Computed values

GGA-PBE predicts that a (111) surface slab of Au (ca. 12 Å thick, outermost gold exchanged for palladium) has a vacuum work function of 5.1 eV.
DFT-LDA gives CsRbSnCl6 (F-43m) an atomic volume of 27 Å³ per atom.
PBE+D3 gives S_Se[0] in a sheet of ordered GaSe0.5S0.5 (32-atom supercell) a valence band maximum below the vacuum level of 6.1 eV.
r²SCAN gives a neutral N interstitial in wurtzite AlN (P63mc) (48-atom cell, N-rich) a formation energy of 4.9 eV.